Calculated properties

Crystal; Space group; Case; Theory; Remark; Site spin magnetisation (Voronoi-cell integration) [electrons]
diamond cubic Si; Fd-3m; Sn substitutional adjacent to an In substitutional, charge 0, spin 1/2, about C3v symmetry, nucleus: Si with 4 Si at 2.34 to 2.36 Å, 7.87 Å from the atom with the most spin, mean of 3 alike; DD-PBE0 on HSE06 geometries; -; 0.013
3C-SiC; F-43m; O on C's site next to a vacancy of Si, 3C polytype, charge 0, spin 1, about C3v symmetry, nucleus: Si with 4 C at 1.83 to 1.91 Å, 1.83 Å from the atom with the most spin, mean of 6 alike; DD-PBE0 on HSE06 geometries; -; 0.011
monoclinic HfO2; P21/c; O vacancy adjacent to a Mg dopant on a Hf site, charge +1, spin 1/2, on the O site with 3 Hf at a mean 2.08 Å, about C1 symmetry, nucleus: Hf with 7 O at 2.04 to 2.26 Å, 4.62 Å from the atom with the most spin; PBEsol on HSE06 geometries; this charge is never the stable one; 0.002